First-principles data

compound	space group	system	theory	result
LuCo$_{3}$P$_{2}$	P6/mmm, no. 191	-	PET-OMat-S (machine-learned potential)	volume 12.9 Å³ per atom
Zn$_{2}$Hg$_{2}$Se$_{3}$Te	Pm, no. 6	P = 6 GPa	DFT-HSE06	calculated band gap 0.84 eV